rhombohedral WHfCSi (R3m, no. 160), (0001)-plane biaxial strain: +1.6%
functional: GGA-PBEsol
DOS within ~0.2 eV of E_F: 0.300 states/eV per atom
mean Fermi velocity ⟨v_F⟩: 3.736 10⁵ m/s
strain energy per atom: 4.878 meV/atom
mean biaxial stress (tension positive): 3.644 GPa

hexagonal MoN (P6_3/mmc, no. 194)
functional: GGA-PBE
DOS within ~0.2 eV of E_F: 0.399 states/eV per atom
energy relative to the P63mc phase: 11.37 meV/atom

antiperovskite RhFe3N, (001)-plane biaxial strain: -1%
functional: DFT-LDA
DOS within ~0.2 eV of E_F: 1.186 states/eV per atom
spin polarisation near the Fermi level: -15.98 %
max. atomic spin moment m_s: 2.378 Bohr magnetons

cubic SnAuMgLi (F-43m, no. 216)
functional: r2SCAN+rVV10
DOS within ~0.2 eV of E_F: 0.144 states/eV per atom

orthorhombic TaHfSi2 (Pmmm, no. 47)
functional: GGA-PBEsol
DOS within ~0.2 eV of E_F: 0.500 states/eV per atom
mean Fermi velocity ⟨v_F⟩: 5.958 10⁵ m/s

VTaPtS6, 2D sheet
functional: WC
DOS within ~0.2 eV of E_F: 0.536 states/eV per atom
spin polarisation near the Fermi level: 98.05 %
max. atomic spin moment m_s: 1.400 Bohr magnetons

PtAu (R-3m), +1.6% biaxial strain in the (0001) plane
functional: r²SCAN
DOS within ~0.2 eV of E_F: 0.582 states/eV per atom
mean Fermi velocity ⟨v_F⟩: 6.327 10⁵ m/s

1T-TiTe2 (P-3m1), +1.2% uniaxial strain along [1-100]
functional: revPBE
DOS within ~0.2 eV of E_F: 0.468 states/eV per atom
mean Fermi velocity ⟨v_F⟩: 4.498 10⁵ m/s

BaVSe3 (P63/mmc), spins ferromagnetic
functional: optB88-vdW
DOS within ~0.2 eV of E_F: 0.825 states/eV per atom
spin polarisation near the Fermi level: 69.18 %
max. atomic spin moment m_s: 1.024 Bohr magnetons

fluorite-type Ga2Au
functional: GGA-PBEsol
DOS within ~0.2 eV of E_F: 0.304 states/eV per atom
mean Fermi velocity ⟨v_F⟩: 11.32 10⁵ m/s

monoclinic ordered W0.625Mo0.375 (P2, no. 3), 12 GPa
functional: AM05
DOS within ~0.2 eV of E_F: 0.488 states/eV per atom

cubic Sn3In (Fm-3m, no. 225), +1.6% [111] uniaxial strain
functional: r2SCAN+rVV10
DOS within ~0.2 eV of E_F: 0.570 states/eV per atom

monoclinic ZrTi2VN4 (P2/m, no. 10), +2% biaxial strain in (010), no Poisson relaxation
functional: GGA-PBE
DOS within ~0.2 eV of E_F: 0.406 states/eV per atom
spin polarisation near the Fermi level: -6.95 %
max. atomic spin moment m_s: 1.517 Bohr magnetons

antifluorite Be2Si, (001)-plane biaxial strain: +0.5%
functional: RPBE+D3
DOS within ~0.2 eV of E_F: 0.137 states/eV per atom
strain energy per atom: 0.190 meV/atom
mean biaxial stress (tension positive): 0.536 GPa

rock-salt LaS
functional: GGA-PBE
DOS within ~0.2 eV of E_F: 0.555 states/eV per atom
mean Fermi velocity ⟨v_F⟩: 7.118 10⁵ m/s

CuAu-I-type MnPt
functional: LDA (VWN)
remark: not the ground state
DOS within ~0.2 eV of E_F: 0.767 states/eV per atom
mean Fermi velocity ⟨v_F⟩: 4.234 10⁵ m/s
spin polarisation near the Fermi level: -4.69 %
max. atomic spin moment m_s: 3.637 Bohr magnetons
lab value: ordered moment = 4.3 μB (for Mn, atomically ordered)